Computed values

Within r2SCAN+rVV10, amorphous In15Se66S19 (remark: a learned potential made the glass) is found to have a harmonic heat capacity (500 K) of 0.324 J/(g K) and a harmonic heat capacity (600 K) of 0.326 J/(g K). Within DFT-r2SCAN, amorphous Co63Ni21B16 (remark: a learned potential made the glass) is found to have a harmonic heat capacity (100 K) of 0.228 J/(g K), a harmonic heat capacity (150 K) of 0.319 J/(g K), a harmonic heat capacity (200 K) of 0.373 J/(g K), a harmonic heat capacity (250 K) of 0.406 J/(g K), a harmonic heat capacity (300 K) of 0.427 J/(g K) and a harmonic heat capacity (400 K) of 0.451 J/(g K). amorphous Fe72B17Zr11 was studied in DFT-r2SCAN (remark: a learned potential made the glass), where its harmonic heat capacity (100 K) equals 0.229 J/(g K), its harmonic heat capacity (150 K) equals 0.317 J/(g K), its harmonic heat capacity (200 K) equals 0.367 J/(g K), its harmonic heat capacity (250 K) equals 0.398 J/(g K), its harmonic heat capacity (300 K) equals 0.418 J/(g K) and its harmonic heat capacity (400 K) equals 0.440 J/(g K). amorphous 66.7SiO2-20K2O-8P2O5-5.3Na2O (mol%) was studied in r2SCAN+rVV10 (remark: a learned potential made the glass), where its harmonic heat capacity (500 K) equals 0.923 J/(g K) and its harmonic heat capacity (600 K) equals 0.972 J/(g K). Within r2SCAN+rVV10, amorphous Al63Sr21K16 oxide (remark: a learned potential made the glass) is found to have a harmonic heat capacity (500 K) of 0.784 J/(g K) and a harmonic heat capacity (600 K) of 0.817 J/(g K). amorphous Ti79Al21 oxide was studied in r2SCAN+rVV10 (remark: a learned potential made the glass), where its harmonic heat capacity (100 K) equals 0.235 J/(g K), its harmonic heat capacity (150 K) equals 0.392 J/(g K), its harmonic heat capacity (200 K) equals 0.520 J/(g K), its harmonic heat capacity (250 K) equals 0.619 J/(g K), its harmonic heat capacity (300 K) equals 0.694 J/(g K) and its harmonic heat capacity (400 K) equals 0.792 J/(g K). amorphous Ti56Ta25Bi19 oxide was studied in r2SCAN+rVV10 (remark: a learned potential made the glass), where its harmonic heat capacity (500 K) equals 0.465 J/(g K) and its harmonic heat capacity (600 K) equals 0.482 J/(g K). Within r2SCAN+rVV10, amorphous Ti54Nb26Bi20 oxide (remark: a learned potential made the glass) is found to have a harmonic heat capacity (100 K) of 0.187 J/(g K), a harmonic heat capacity (150 K) of 0.283 J/(g K), a harmonic heat capacity (200 K) of 0.359 J/(g K), a harmonic heat capacity (250 K) of 0.415 J/(g K), a harmonic heat capacity (300 K) of 0.456 J/(g K) and a harmonic heat capacity (400 K) of 0.509 J/(g K). amorphous In59Ga22Al19 oxide was studied in r2SCAN+rVV10 (remark: a learned potential made the glass), where its harmonic heat capacity (500 K) equals 0.494 J/(g K) and its harmonic heat capacity (600 K) equals 0.511 J/(g K). Within r2SCAN+rVV10, amorphous As39Se52Te9 (remark: a learned potential made the glass) is found to have a harmonic heat capacity (100 K) of 0.218 J/(g K), a harmonic heat capacity (150 K) of 0.257 J/(g K), a harmonic heat capacity (200 K) of 0.276 J/(g K), a harmonic heat capacity (250 K) of 0.285 J/(g K), a harmonic heat capacity (300 K) of 0.291 J/(g K) and a harmonic heat capacity (400 K) of 0.297 J/(g K). Within r2SCAN+rVV10, amorphous 87.6SiO2-12.4P2O5 (mol%) (remark: a learned potential made the glass) is found to have a harmonic heat capacity (500 K) of 0.963 J/(g K) and a harmonic heat capacity (600 K) of 1.03 J/(g K). amorphous Co78Ta11C6Mo5 was studied in DFT-r2SCAN (remark: a learned potential made the glass), where its harmonic heat capacity (500 K) equals 0.337 J/(g K) and its harmonic heat capacity (600 K) equals 0.340 J/(g K). Within DFT-r2SCAN, amorphous W51Y20Pd17Al12 (remark: a learned potential made the glass; the alloy has partly unmixed) is found to have a harmonic heat capacity (100 K) of 0.132 J/(g K), a harmonic heat capacity (150 K) of 0.158 J/(g K), a harmonic heat capacity (200 K) of 0.169 J/(g K), a harmonic heat capacity (250 K) of 0.175 J/(g K), a harmonic heat capacity (300 K) of 0.179 J/(g K) and a harmonic heat capacity (400 K) of 0.183 J/(g K). amorphous C55Si33N12 (density 2.682 g/cm³) was studied in r2SCAN+rVV10 (remark: a learned potential made the glass), where its harmonic heat capacity (100 K) equals 0.164 J/(g K), its harmonic heat capacity (150 K) equals 0.328 J/(g K), its harmonic heat capacity (200 K) equals 0.487 J/(g K), its harmonic heat capacity (250 K) equals 0.629 J/(g K), its harmonic heat capacity (300 K) equals 0.749 J/(g K) and its harmonic heat capacity (400 K) equals 0.934 J/(g K). Within r2SCAN+rVV10, amorphous Hf48Sr22Al20Ba10 oxide (remark: a learned potential made the glass) is found to have a harmonic heat capacity (100 K) of 0.151 J/(g K), a harmonic heat capacity (150 K) of 0.216 J/(g K), a harmonic heat capacity (200 K) of 0.266 J/(g K), a harmonic heat capacity (250 K) of 0.303 J/(g K), a harmonic heat capacity (300 K) of 0.330 J/(g K) and a harmonic heat capacity (400 K) of 0.366 J/(g K). Within DFT-r2SCAN, amorphous Ni63Si28Cu9 (remark: a learned potential made the glass; some cells are partly ordered) is found to have a harmonic heat capacity (100 K) of 0.242 J/(g K), a harmonic heat capacity (150 K) of 0.337 J/(g K), a harmonic heat capacity (200 K) of 0.390 J/(g K), a harmonic heat capacity (250 K) of 0.422 J/(g K), a harmonic heat capacity (300 K) of 0.441 J/(g K) and a harmonic heat capacity (400 K) of 0.463 J/(g K).